Calculated properties

crystal & case & method & remark & IIR lost per cell (one line of equal height) [km/mol] \\
\hline
amorphous SiO2 slab bearing 4.1 OH per square nanometer of surface & loss peak (mostly the symmetric C-H stretch of CH2 bonded to two C) in the infrared difference spectrum (after less before, reacting groups only, field normal to the surface, 20 cm-1 line width) of the step O-H* + O-Ru(EtCp)* → (O)2Ru* + EtCpH (earlier: Ru(EtCp)(dmpd) binds at O-H and loses dmpd as Hdmpd; dmpd = 2,4-dimethylpentadienyl), cell area 1.5 nm² & r2SCAN+rVV10 & not checked against measurements; one small patch, and a learned potential made the glass; the product may have lower forms & 4.6 \\